| Compound | Space group | Method | Bulk modulus B [GPa] | lab value |
|---|---|---|---|---|
| ordered Si0.5Ge0.5 | Pmm2 | Tersoff (force field) | 86 | - |
| GaAl2Sb3 | P3m1 | PBE+D3(BJ) | 52 | - |
| Sc2SSe2 | P-6m2 | MACE-MPA-0 (machine-learned potential) | 56 | - |
| rock-salt PbTe | Fm-3m | DFT-LDA | 49 | bulk modulus = 41 GPa (cubic, polycrystal, 293 K) |
| ordered Ta0.5Nb0.5O2 | Cmmm | SevenNet-l3i5 (machine-learned potential) | 221 | - |
| niobium selenide (Nb3Se4) | P6_3/m | r2SCAN meta-GGA | 77 | - |
| ordered Hg0.4Zn0.6S0.6Se0.4 | R3m | Stillinger-Weber (force field) | 75 | - |
| niobium oxide (NbO) | Pm-3m | r2SCAN meta-GGA | 260 | - |